* ordered GeS₀.₅Se₀.₅, atomically thin sheet, +1.2% biaxial strain in its plane: revTPSS (remark: doubtful) CBM effective mass 0.20 m₀
* BiLi₂NbO₆ (R3, rhombohedral), -0.8% uniaxial strain along [1-100]: PBEsol CBM effective mass 0.61 m₀
* In2GaAl3N6 (P3m1), at 2.5 GPa: PBE CBM effective mass 0.18 m₀
* AlAs₄Ga₆P₃ (R3m, rhombohedral), +3% uniaxial strain along [11-20]: r2SCAN CBM effective mass 0.20 m₀
* Cl₆LiNb (R3̄, rhombohedral), -0.8% uniaxial strain along [0001]: vdW-DF CBM effective mass 1.84 m₀
* S₂Sn (Fd3̄m, cubic), +1.6% uniaxial strain along [111], other dimensions held: PBE CBM effective mass 0.41 m₀
* LaO₃Sc (P3m1, trigonal): optB86b-vdW CBM effective mass 1.06 m₀
* LaYLu2O6 (R32), at 8 GPa: PBE CBM effective mass 0.55 m₀
* GaN₂Y (R3m, rhombohedral): PBEsol CBM effective mass 0.16 m₀
* Al₂Ga₃InN₆ (P3m1, trigonal), +2.4% biaxial strain in the (0001) plane, other dimensions held: PBE CBM effective mass 0.16 m₀
* Cs2In2Br3F3 (R3m), +3.6% biaxial strain in the (0001) plane: PBEsol CBM effective mass 0.68 m₀
* O₂PbZn (P4/nmm, tetragonal): PBEsol (remark: doubtful: the gap is so narrow that the bands may be inverted) CBM effective mass 0.25 m₀
* ClCuLuN (P3m1, trigonal): PBE CBM effective mass 0.46 m₀
* CaO₉Pb₂Zr₃ (P4mm, tetragonal): optB88-vdW CBM effective mass 0.46 m₀
* Ag₃BrCl₂ (P6̄m2, hexagonal): PBEsol CBM effective mass 0.22 m₀
* Cs2TlBiBr6 (Fm-3m), -2.4% biaxial strain in the (001) plane: PBE CBM effective mass 0.24 m₀
* O₂PbSr (Pma2, orthorhombic): r2SCAN CBM effective mass 0.26 m₀
* 4H-SZn, +1.5% biaxial strain in the (0001) plane, other dimensions held: PBEsol+U CBM effective mass 0.17 m₀ [experimental value: unstrained SZn (hexagonal (C6v)): electron mass 0.28 m_e (single crystal)]
* Pt₂S₂Se₄Ti, atomically thin sheet, +2% uniaxial strain along a shortest lattice vector, other dimensions held: PBEsol CBM effective mass 0.72 m₀
* AuBiO2 (P3m1): LDA CBM effective mass 0.61 m₀
* SnSi7C8 (P3m1), +2.25% shear strain between [11-20] and [0001]: GFN1-xTB (tight binding) CBM effective mass 0.89 m₀
* ordered Sn₀.₂₅Ge₀.₇₅Se (Pm, monoclinic): rev-vdW-DF2 CBM effective mass 0.23 m₀
* GeO₆Si₂ (C222, orthorhombic), +2% biaxial strain in the (001) plane, other dimensions held: PBE CBM effective mass 0.53 m₀
* NbO₄Y (P4̄m2, tetragonal), at 3 GPa: revPBE (remark: doubtful) CBM effective mass 0.64 m₀
* ordered Hf₀.₂₅Ti₀.₇₅O₂ (Cm, monoclinic), +1% biaxial strain in the (100) plane: GFN1-xTB (tight binding) CBM effective mass 2.77 m₀
* ordered In₀.₅Ga₀.₅S (P6₃mc, hexagonal): r2SCAN+rVV10 CBM effective mass 0.20 m₀
* C₄PbSi₃ (P4̄3m, cubic): r2SCAN CBM effective mass 0.49 m₀
* Ge₂N₈Si₃Zr (C2, monoclinic): PBEsol CBM effective mass 0.45 m₀
* Li₂MnO₈V₃ (R3m, rhombohedral): revTPSS CBM effective mass 1.89 m₀
* SnSi4C5 (R3m), +1% biaxial strain in the (0001) plane, other dimensions held: GFN1-xTB (tight binding) CBM effective mass 0.66 m₀
* ordered W₀.₂₅Mo₀.₇₅S₂ (Imm2, orthorhombic): GFN1-xTB (tight binding) (remark: doubtful: it relaxed to a cell whose proportions differ from the given one's by over 8%) CBM effective mass 0.83 m₀
* Cs2NaAuCl6 (I4/mmm), +2.4% biaxial strain in the (110) plane, other dimensions held: PBE CBM effective mass 2.08 m₀